| compound | symmetry | case | functional | remark | result | expt. |
|---|---|---|---|---|---|---|
| Co3PtC | Pm-3m, cubic | elements: metals | r²SCAN | - | formation energy of the most stable exchange antisite pair 1.20 eV | - |
| GaNb3O9 | Pmc21, orthorhombic | (001) face | r²SCAN | may be polar | specific surface energy 0.71 J/m^2 | - |
| mercury indium sulfide | Fd-3m, cubic | - | r²SCAN | - | ε∞ (r2SCAN) 7.61 | - |
| gallium arsenate | Imma, orthorhombic | - | r2SCAN+rVV10 | - | density ρ 5.67 g/cm3; formation energy ΔEcp relative to the most competing phases 89 meV/atom; cohesive energy 4.53 eV per atom | GaAsO4 (hexagonal, P3121): density 4.2 g/cm³ |
| L21 Ni2ZnGe | - | - | r²SCAN | - | density ρ 8.99 g/cm3; cohesive energy 3.86 eV per atom; DOS at EF 0.444 per eV per atom | - |
| selenium dioxide | Pbcm, orthorhombic | - | r2SCAN+rVV10 | - | density ρ 4.40 g/cm3; cohesive energy 3.52 eV per atom | SeO2 (downeyite, P42/mbc): density 4.15 g/cm³ |
| Ba5P3 | Pnma | - | r2SCAN+rVV10 | - | average volume per atom 35.0 Å3/atom | - |
| Cu6AgAu5 | C2/m, monoclinic | (001) face | r²SCAN | - | vacuum work function 4.90 eV | - |
| Cd2BeO3 | Cmc21, orthorhombic | substitutional N impurity at the O site | the study of a defect (r2SCAN, against HSE06's band edges) | - | formation energy of the defect with the Fermi level at mid-gap, under growth conditions that favour it 3.30 eV | - |
| Y2Au | Pnma | (112) surface | r²SCAN | - | specific surface energy 1.20 J/m^2 | - |
| α-zinc pyrovanadate | - | (11-1) face | HSE06, as a correction to r2SCAN+rVV10 | about 0.5 eV more on a face of like energy | HSE06 ionisation potential (IP) 8.17 eV; hybrid-functional (HSE06) electron affinity at the most stable facet 4.22 eV | - |
| MgNi8Zn11Ge4 | P1 | (111) surface | RPBE | - | RPBE E_ads(CO2, molecular) -0.19 eV | - |